First-principles data

WCl5(g) + 5/2 CH3CH2OH(g) → W(s) + 5/2 CH3CHO(g) + 5 HCl(g) was studied in ωB97M-V with measured sublimation enthalpies (remark: this method missed its lab check), where its ΔH(298 K) of reaction equals 1.61 eV.